crystal & space group & case & method & remark & result \\
\hline
iron oxybromide (FeOBr) & P2/c, no. 13 & $\mathrm{V_{Fe}}^{0}$, 24 atoms per supercell & r2SCAN+rVV10 & - & net spin moment of the cell 2.005 μB; largest spin moment on one atom 3.909 μB \\
LiTiTe2 & P-3m1 & - & HSE06 & doubtful & calculated band gap 0.91 eV \\
Ge$_{2}$N$_{2}$O & Cm, no. 8 & $\mathrm{Ta_{Ge}}$, 1 of 12 replaced & r2SCAN & - & net spin moment of the cell 1 μB \\
BaIn$_{4}$Ge$_{2}$ & P4$_{2}$/mnm, no. 136 & $\mathrm{As_{Ge}}$, 1 of 8 replaced & PET-OMAD-S (machine-learned potential) & - & substitution energy -0.29 eV \\
La3IrO7 & Cmcm & - & BLYP & - & net magnetic moment 0.15 μB/atom \\
Ce$_{4}$N$_{2}$Se$_{3}$ & C2/c, no. 15 & - & HSE06 & doubtful: it includes the strain energy of another functional's geometry & formation energy -2.31 eV/atom \\
LaTaGe & P4/nmm, no. 129 & (100) slab, 10.1 Å thick & PBEsol & - & work function 3.32 eV \\
Mn$_{3}$Ir & Pm$\bar{3}$m, no. 221 & (111) slab, 4.1 Å thick & rev-vdW-DF2 & doubtful: it includes the strain energy of another functional's geometry & surface energy 2.61 J/m2 \\
MoPd$_{5}$ & Cmmm, no. 65 & - & PBEsol & - & density of states within about 0.4 eV of the Fermi level 0.941 states/eV per atom \\
ordered Ba$_{0.5}$Ca$_{0.5}$ & R$\bar{3}$m, no. 166 & - & HSE06 & - & density of states within about 0.4 eV of the Fermi level 1.194 states/eV per atom \\
BaAu2AlSn & P4/nmm & neutral Sn-on-Au antisite (4-fold site), 30-atom cell, from the pure elements & PET-MAD-S 1.6 (machine-learned potential) & doubtful: a label or description may not fit the structure that was computed & formation energy 0.71 eV \\
MgScHf & - & (100) slab, around 8 angstroms thick, outermost magnesium swapped out for zinc & PBEsol & - & density of states within about 0.2 eV of the Fermi level 1.279 states/eV per atom \\
ordered In$_{0.5}$Ga$_{0.5}$N & R3m, no. 160 & $\mathrm{In_{Ga}}^{0}$, vs. pure elements, 28 atoms/cell & PBEsol & - & formation energy 0.90 eV \\
Ba$_{2}$Pd$_{5}$B$_{4}$ & C2/m, no. 12 & $\mathrm{N_{B}}$ (9-fold site), 1 of 12 replaced & PBEsol & - & density of states within about 0.4 eV of the Fermi level 0.284 states/eV per atom \\
Zn$_{3}$Al & P4/mmm, no. 123 & (110) slab, 5.9 Å thick & mBEEF & doubtful: it includes the strain energy of another functional's geometry & surface energy 1.02 J/m2 \\
Au8AgZn6 & R-3 & (0001) surface, 10.6 Å film & r2SCAN+SOC & - & calculated band gap 0.00 eV \\
Y$_{3}$MoO$_{6}$ & R$\bar{3}$, no. 148 & - & SOGGA11 & doubtful: the moment doesn't fit the electron count, so bands are partly filled on this k-mesh & largest spin moment on one atom 0.320 μB \\
MnPd$_{9}$Au$_{2}$ & P4/mmm, no. 123 & - & HSE06 & doubtful & spin polarisation near the Fermi level -40.52 % \\
Sr$_{2}$YSbO$_{6}$ & P2$_{1}$/c, no. 14 & (010) slab, 5.9 Å thick & MACE-MPA-0 (machine-learned potential) & - & surface energy 1.13 J/m2 \\
LaSc$_{2}$Al$_{3}$ & - & (110) slab, around 12 Å in thickness, indices relative to the ordered structure's axes, outermost Al exchanged for Ga & PBEsol & - & density of states within about 0.2 eV of the Fermi level 0.641 states/eV per atom \\
Ba$_{2}$AlTe$_{4}$ & P2$_{1}$/m, no. 11 & $\mathrm{As_{Te}}$ (site 1 of 3), 1 of 16 replaced & r2SCAN & - & lattice constant a 8.137 Å; lattice constant b 6.792 Å; lattice constant c 9.934 Å; mean distance from the doped site to its nearest neighbour 2.362 Å; change in volume per atom -0.319 % \\
Pb$_{3}$SnSe$_{4}$ & C2/m, no. 12 & (010) slab, 4.3 Å thick & PBEsol & - & ionization energy 4.71 eV \\
In3GaAs4 & R3m & neutral H interstitial, 48-atom cell, from the pure elements & SevenNet-l3i5 (machine-learned potential) & - & formation energy 0.60 eV \\
Ti$_{5}$AlSn$_{2}$ & I4/mcm, no. 140 & (101) slab, 11.5 Å thick & LDA & - & work function 4.01 eV \\